Simulation summary

compound  case  method  remark  activation energy from the adsorbed reactant [eV]  Ea,rev (from separately adsorbed products) [eV]
conversion of one adsorbed N2H4 to 2 adsorbed NH2 species on the rhodium (111) surface precovered by NH at an areal density of 7.9 per nm²  1.01 nm² cell  rev-vdW-DF2  this method missed its lab check on clean surfaces' barriers; the layer rearranges into a higher form than its reference, and a lower one may exist; the barrier may be too high, as the path starts above the reactants' lowest state  0.78  1.08